- C13H9CoNO5 (space group Imma): r2SCAN+rVV10 ⟨q_Bader⟩(N) -0.76 e, ⟨q_Bader⟩(H) 0.09 e, ⟨q_Bader⟩(Co) 1.49 e, ⟨q_Bader⟩(C) 0.32 e, ⟨q_Bader⟩(O) -1.15 e
- Sb3SeI4Cl3 (space group P3m1): r2SCAN+rVV10 ⟨q_Bader⟩(Sb) 1.25 e, ⟨q_Bader⟩(Se) -0.60 e, ⟨q_Bader⟩(I) -0.35 e, ⟨q_Bader⟩(Cl) -0.58 e